DFT results

1. CdHg$_2$S$_2$Se (No. 160): Stillinger-Weber (force field) elastic stiffness constant C$_{44}$ 23.93 GPa, Poisson's ratio (Voigt–Reuss–Hill average) 0.313, polycrystalline longitudinal sound velocity 3.734 km/s, transverse acoustic velocity v$_T$ in polycrystalline form 1.950 km/s, Debye temperature from elastic wave velocities 219.3 K
2. rhombohedral indium gallium aluminum nitride (InGaAl5N7) (R3m): PET-OMAD-S (machine-learned potential) elastic stiffness constant C$_{44}$ 83.65 GPa, Poisson's ratio (Voigt–Reuss–Hill average) 0.270, Vickers hardness predicted by an empirical model 14.82 GPa, polycrystalline longitudinal sound velocity 8.432 km/s, transverse acoustic velocity v$_T$ in polycrystalline form 4.731 km/s, Debye temperature from elastic wave velocities 698.7 K
3. K5PtAgO2 (P4/mmm): MACE-MPA-0 (machine-learned potential) elastic stiffness constant C$_{44}$ 8.21 GPa, Poisson's ratio (Voigt–Reuss–Hill average) 0.245, polycrystalline longitudinal sound velocity 3.227 km/s, transverse acoustic velocity v$_T$ in polycrystalline form 1.876 km/s, Debye temperature from elastic wave velocities 198.7 K
4. In$_7$PAs$_4$Sb$_2$ (No. 160): PBEsol elastic stiffness constant C$_{44}$ 21.53 GPa, Poisson's ratio (Voigt–Reuss–Hill average) 0.300, Vickers hardness predicted by an empirical model 3.621 GPa, polycrystalline longitudinal sound velocity 3.897 km/s, transverse acoustic velocity v$_T$ in polycrystalline form 2.082 km/s, Debye temperature from elastic wave velocities 224.0 K